Formula & Space group & System & Method & Remark & Result \\
\hline
SnO2 in the amorphous state & - & reaction Sn-O + H2O → Sn-OH + H-O of one molecule with one Sn-O bond, lowest obtained in a survey of bonds of the same type & r2SCAN+rVV10 & barely checked against measurements; a learned potential made the glass; probably about 0.2 eV too low, to judge by coupled cluster on molecules; the search is unsure in glasses with a metal; the molecule may have easier ways to react; the attacked bond doesn't fully break & ΔE‡ (relative to the separated gas molecule and glass) -0.77 eV \\
Zn2SnO4 (zinc orthostannate) & P4122 & sodium at the tin position & r2SCAN with HSE06 band edges & a charge may not be stable & zero-phonon line energy E_ZPL for capture of an electron by the defect with charge 0 1.64 eV; Franck–Condon relaxation energy on electron trapping by the 0 charge state 1.29 eV; mean phonon energy of the q → q − 1 electron-capture transition with q = 0 82 meV; lower limit of the Huang-Rhys parameter for electron capture at q = 0 15.8; classical nonradiative multiphonon (NMP) barrier for electron capture in charge state 0 0.02 eV \\
Li adatom on freestanding monolayer 1T-HfS2 & - & - & dielectric-dependent range-separated hybrid r2SCAN & - & equilibrium charge state at midgap 1 e; most positive thermodynamically stable charge 1 e; most negative stable charge state 0.00 e \\
single WSe2 sheet & - & one impact of a neutral 25 eV Ar atom, normal incidence, aimed 0.1 Å from the highest atom (Se), path passing 0.10 Å from Se at the top and 1.81 Å from W 1.7 Å below the top, slab at 0 K, at peak force on the projectile & r2SCAN molecular dynamics & one trajectory, not a mean & force F exerted on the projectile 47.9 eV/Å; distance from the impinging particle to its closest selenium neighbor 1.57 Å; signed depth of the projectile from the uppermost host atom (positive downward) -1.39 Å; projectile kinetic energy Ek 1.92 eV \\
HfO2 (polar orthorhombic Pca2₁) doped with Nd on 6.25% of the cation sublattice and charge-balanced by vacancies on 1.56% of O sites & - & ε = -2% (biaxial), (001) film, Hf30Nd2O63 SQS supercell, uniform P reversal, oxygen moving across the cation planes via a Pbcm structure & r2SCAN+rVV10 & not checked against measurements & energy barrier to polarisation reversal, ΔEb 143.6 meV per formula unit; energy of the switched state referenced to the as-built state, dopants staying on the same sites 4.5 meV per formula unit; switched charge density along c divided by two (Ps) 65.6 μC/cm² \\
an O vacancy holding one H in amorphous In-Hf oxide (In:Hf = 5:1) & - & mean over sites & HISS + transition-state theory with r2SCAN prefactors & a learned potential made the glass; not checked against measurements; in r2SCAN it would probably ionise first at some sites & log10 of the hop rate (s⁻¹) for the lowest-barrier H jump between metal atoms, charge state +1, 100 °C -4.8; log10 of the hop rate (s⁻¹) for the lowest-barrier H jump between metal atoms, charge state +1, 250 °C 0.2; log10 of the hop rate (s⁻¹) for the lowest-barrier H jump between metal atoms, charge state +1, 400 °C 2.9 \\
MoCl5 adsorbed on fluorinated anatase TiO2(101), with 5.2 terminal F and 5.2 bridging F per nm² & - & coverage 0.86 per nm², intact & r2SCAN+rVV10 & not checked against measurements; the gap nearly closes, so it's sensitive to the cell and method & adsorption energy (negative if bound) -0.60 eV \\
fluorine incorporated in place of oxygen in an amorphous InGaZnO4 network quenched at 3 kelvin per picosecond & - & O site with O–Ga bonds of 1.89, 1.89 and 1.92 Å before defect formation, εF at the CBM, μ = ½E(F2) and ½E(O2) & HSE06 (relaxed in HSE06) & a learned potential made the glass; not checked against measurements; one site in one model; includes a lasting rearrangement of the glass & formation energy in charge state +1 -1.29 eV \\
pristine In0.5Ga0.5As(110) & - & C atom (bonded to 3 H and C) of intact adsorbed acetic acid, adsorbed at a surface density of 0.69 × 10¹⁴ per cm² & r2SCAN ΔSCF on r2SCAN+rVV10 geometries & not checked against measurements; the alloy is an ordered stand-in & chemical shift ΔEb of the carbon 1s binding energy relative to carbon bonded to 3 hydrogen atoms and to carbon in AcOH vapour -0.83 eV; C 1s BE shift due to initial-state effects (ref. C bound to 3 H and C in AcOH vapour) 0.90 eV; final-state contribution to the C 1s core-level shift relative to C bonded to 3 H and C in gas-phase AcOH -1.73 eV \\
a-InZnO (In:Zn = 5:1) & - & O atom (bonded to 4 In; 3.08 Å from the defect) at an O vacancy holding one H (charge +1; as H on metal; the missing O was bonded to 3 In and 1 Zn; nearest metals In at 1.8 Å, In at 2.0 Å, Zn at 2.2 Å, In at 2.4 Å and In at 3.4 Å) & HSE06 on r2SCAN geometries & such values missed their lab check; a learned potential made the glass; includes a lasting rearrangement of the glass; the sign means little, as η is near 1 & ¹⁷O NMR quadrupolar coupling parameter C_Q 2.01 MHz \\
zinc-blende GaSb & F-43m & Ni on Ga's site, net spin 2 μB at charge -1 and 1 μB at charge -2 & DD-r2SCAN + one-dimensional multiphonon theory with HSE06 coupling & from an extrapolated curve; other routes probably dominate; such values missed their lab check badly, and real capture can be far faster & direct nonradiative multiphonon hole capture cross section at T = 300 K, initial charge state -2 2.8e-24 cm² \\
(101)-oriented α-cristobalite SiO2 with a single-silanol surface concentration of 4.9 × 10¹⁴ cm⁻² & - & C atom (in C5H5MgO3; bonded to H and 2 C; C-C 1.34 to 1.47 Å) of the adsorbed product of the step O-Mg(C5H5)* + O3 → O-Mg(C5H5O3)* (earlier: MgCp2 binds at O-H and loses Cp as CpH), adsorbed at a surface density of 0.61 × 10¹⁴ per cm² & r2SCAN ΔSCF on r2SCAN+rVV10 geometries & its lab check passed, but had no case like this; the product may have lower forms & C 1s BE (vs. E_vac of the adsorbate-free surface, one-point calibration to experiment) 289.43 eV \\
SiH3CH3* splitting into CH3* and SiH3* on the (112) facet of tetragonal MoSi2, Si-terminated, with 12.1 O per nm² preadsorbed & - & lateral cell area: 1.24 nm² & harmonic transition-state theory on optB88-vdW//rev-vdW-DF2 & the same calculation in rev-vdW-DF2 missed its lab check on clean surfaces' barriers; the surface itself rearranges; the layer rearranges into a higher form than its reference, and a lower one may exist; the layer has a lower arrangement that the search missed; may include a further rebuilding of the surface; only an estimate, as no saddle converged & log10(k_rev/s⁻¹) at 300 °C, per site at unit coverages -4.3 \\
first transition state in the aqueous cleavage of the Si-H bond of SiH(GeH3)2-H (a cluster model of SiGe) by HF2⁻ with NH4⁺ & - & 3 further explicit waters, etchant at 1 mol/L, its parts already together, associative path; at this point: Si-F forms and 2 H transfers & B3LYP-D4/C-PCM & - & Si–H distance to the leaving group 1.480 Å; unsigned wavenumber of the imaginary mode 144 cm⁻¹; Si···F distance for the bond being formed 2.147 Å; angle between the forming bond and the leaving-group bond 81 deg \\
bulk AlAs (F-43m) in which 1.56% of the arsenic sites are occupied by tellurium (impurity density 3.4×10²⁰ cm⁻³) & - & without spin-orbit coupling, periodic arrangement of neutral dopant atoms, undoped bulk r2SCAN cell dimensions & HSE06 on r2SCAN geometries & not checked against measurements & free-electron-to-donor ratio n/ND 1; computed band gap Eg of the undoped host 2.086 eV \\
(100) germanium with a 2×1 dimer reconstruction and every dimer atom singly H-terminated & - & etch step (*Ge)2(*GeH)Ge(OH) + H2O(g) + NH3(g) → (*Ge)(*GeH)Ge(OH)2 + *GeH + NH3(g) (H2O breaking the Ge-Ge back bond, with NH3 as the proton's relay), 1.28 nm² slab model & HSE06-D3(BJ)//r2SCAN+rVV10 & not checked against measurements & combined adsorption energy E_ads of both molecules in the pre-reaction complex (negative if favourable) -1.04 eV; relative energy of the separated products (separated reactants = 0) 0.54 eV; adsorbed product complex energy with respect to the isolated reactants 0.15 eV; energy required to desorb the volatile reaction product 0.39 eV \\
AlNTi2 & P63/mmc & vacancy-assisted vanadium migration, occupying the Al lattice site, associated with a missing Al atom & optB86b-vdW on r2SCAN geometries & the same calculation in r2SCAN missed its lab check; an upper bound; diffusion in real samples may be far faster & activation energy of diffusion with equilibrium vacancies, referenced to bulk Al 4.02 eV \\
amorphous In-Ga-Zn oxide (In:Ga:Zn = 2:1:1) & - & Zn atom (bonded to 4 O; 3.64 Å from the defect) at an O vacancy holding one H (charge -1; as H on metal; the missing O was bonded to 1 In, 1 Ga and 1 Zn; nearest metals Zn at 1.5 Å, Ga at 1.8 Å, In at 2.0 Å, Ga at 2.7 Å and Zn at 3.5 Å) & LAK on r2SCAN geometries & such values missed their lab check; a learned potential made the glass; the structure isn't a minimum in HSE06; it may ionize in a larger cell; metals trap two of the electrons, and in HSE06 such forms are almost never as stable as charge +1 & ⁶⁷Zn NQCC (C_Q) 24.0 MHz \\
NH3(ads) on F-precovered Rh(111) with an F areal density of 11.9 × 10^14 cm⁻² & - & lateral cell area: 1.01 nm² & r2SCAN+rVV10//rev-vdW-DF2 & the same calculation in rev-vdW-DF2 missed its lab check on clean surfaces; the slab's lower magnetic state isn't used & adsorption energy E_ads (negative = bound) -2.47 eV; coverage-induced change in adsorption energy from the clean surface (positive if weaker) -1.21 eV \\
amorphous oxide with a metal composition of In:Ga:Zn = 3:1:1 & - & O atom (neighbours In at 2.04 Å (which has 4 O), In at 2.12 Å (5 O), In at 2.15 Å (5 O); 2.58 Å from the defect) at an O vacancy (charge +2; the missing O was bonded to 3 In; nearest metals In at 2.4 Å, In at 2.5 Å, In at 3.0 Å, Zn at 3.1 Å and In at 3.2 Å) & LAK on r2SCAN geometries & such values missed their lab check; a learned potential made the glass & ¹⁷O NMR quadrupolar coupling parameter C_Q 5.05 MHz; EFG asymmetry parameter η 0.19 \\
Na2Si2O5 in the amorphous state & - & reaction Na-O + H2 → Na-H + H-O of one molecule with one Na-O bond, one 2.24-Å bond chosen as typical, the Na under attack bonded to 5 O, the departing O to 1 Si and 3 Na at 86°, 116° and 120° to that bond, molecule next to it, not yet reacted & r2SCAN+rVV10 & a learned potential made the glass; other bonds change too & interatomic distance from the attacked Na center to the leaving-group O 2.18 Å; Na(attacked)–H(attacking, from the molecule) distance 4.34 Å; H···H distance (attacking atom of the molecule to transferred atom) 0.75 Å; distance between the leaving O and the transferred H 2.41 Å \\
gas-phase dissociative ionization e⁻ + PGMEA → CH3CHOC(O)CH3 + CH2OMe⁺ + 2 e⁻ & - & parent molecule: 1-methoxy-2-propyl acetate & CCSD(T)//ωB97X-D3(BJ) & - & thermochemical threshold at 0 K 10.58 eV \\
layered hexagonal (held flat) AlN with In on 8.33% of the cation sites and La on 8.33% of the cation sites & - & stress-free, one quasi-random Al40In4La4N48 cell & HSE06 on r2SCAN+rVV10 geometries & this method missed its lab check & computed bandgap energy (counting any defect levels) 3.24 eV \\
amorphous oxide with a metal composition of In:Ga:Zn = 2:1:3 & - & Ga atom (bonded to 5 O; to 4 O without the defect; 2.48 Å from the defect) at interstitial H (charge -1; as a hydroxyl; nearest metals Zn at 2.4 Å, Ga at 2.5 Å, Ga at 2.5 Å, Ga at 2.6 Å and Zn at 3.3 Å) & HSE06 on r2SCAN geometries & such values missed their lab check; a learned potential made the glass; metals trap two of the electrons, and in HSE06 such forms are almost never as stable as charge +1; includes a lasting rearrangement of the glass & NQCC C_Q for Ga-71 -15.9 MHz \\
intermediate of the gas-phase ligand exchange Pt(CH3)2(cod) + GeH4 → PtH(CH3)(cod) + GeH3CH3 & - & singlet, whose only reacting bonds are the old Pt-C and the new Pt-H; cod: 1,5-cyclooctadiene & r2SCAN-D4//ωB97X-D3(BJ) & not checked against measurements & relative enthalpy at 298 K (vs. separated reactants) 15.8 kJ/mol \\
CH3CH2I* → CH3CHI* + H* on ethylbenzene-precovered Ru(0001) (1.3 molecules/nm²) & - & 1.59 nm² cell, PhEt: ethylbenzene & rev-vdW-DF2 & this method missed its lab check on clean surfaces' barriers; an adsorbed state may be short-lived; further bonds break past the saddle; the top lies below the separated reactants or products & reverse reaction barrier with respect to separately adsorbed products -0.43 eV \\
reaction Ir(MeCp)(cod)* → Ir(cyclo[C(CH2)CHCHCHCH])(cod)* + H* on Ir(211) precovered with 7.7 CO per nm² & - & 1.82 nm² cell, cod: 1,5-cyclooctadiene & harmonic transition-state theory on r2SCAN+rVV10//rev-vdW-DF2 & the same calculation in rev-vdW-DF2 missed its lab check on clean surfaces' barriers; any barrier to entering the layer is left out; may be too fast, as any rise to the separated fragments isn't counted & common logarithm of the reaction probability per surface collision from the gas phase at 300 °C, layer blocking not included 0.0 \\
single Co adatom on the Cu(100) surface whose outermost layer is one-quarter Ir & - & - & r2SCAN+rVV10 & the adatom is partly embedded, or the surface buckles under it; probably depends on the cell's size; the added element's arrangement is assumed & energy change for site exchange with a surface atom -0.140 eV \\
Ta substituting for Al at the Σ9 (221)[1-10] symmetric tilt grain boundary in CsCl-type NiAl & - & 1 solute atom per 0.74 nm² & PBEsol & not checked against measurements; the cut leaves faces that lie above the crystal's plain ones & free-surface minus interface segregation energy per solute atom (Rice-Wang, negative = embrittling), with the most stable site on either fracture surface 0.09 eV \\
AlN (aluminum nitride) & - & complex of silicon at the aluminum position and a vacant nitrogen site, charge -1, spin 1/2, about Cs symmetry, nucleus: Al with 4 N at 1.89 to 1.91 Å, 3.33 Å from the atom with the most spin, mean of 2 alike & HSE06 & - & ²⁷Al quadrupolar coupling constant -2.40 MHz; EFG asymmetry parameter η 0.81; site spin magnetisation (Voronoi-cell integration) 0.006 electrons; atomic s spin population ρs (PAW sphere) 0.002 electrons; l = 1 component of the spin population in the atom's PAW sphere 0.002 electrons \\
Pb2ZrTiO6 & R3m & interstitial Li & HSE06 & this charge state isn't settled & nearest-neighbour Li–O distance, charge state +1 1.97 Å; nearest-neighbour Li–O distance, charge state 0 1.98 Å \\
bare Mo(110) surface & - & C atom (in C4H12N2Ti; bonded to 3 H and N; C-N 1.46 Å; one of 3 alike) of the adsorbed product of the step Ti(NMe2)3* → Ti(NMe2)2* + NMe2* (earlier: Ti(NMe2)4 dissociates at its bond to NMe2), adsorbed at a surface density of 0.89 × 10¹⁴ per cm² & r2SCAN ΔSCF on r2SCAN+rVV10 geometries & its lab check passed, but had no case like this; the product may have lower forms & C 1s core-level binding energy (CLBE, Fermi-level reference, aligned to one measured peak) 285.55 eV \\